Simulation summary

When Lu2CN2O2 (space group P63/mmc) is calculated with DFT (r2SCAN) (remark: doubtful: the cell is unstable against strain in DFT), the elastic constant C11 is 196.2 GPa, the elastic constant C12 is 98.52 GPa, the elastic constant C13 is 97.39 GPa, the elastic constant C33 is 269.8 GPa and the elastic constant C44 is -7.12 GPa.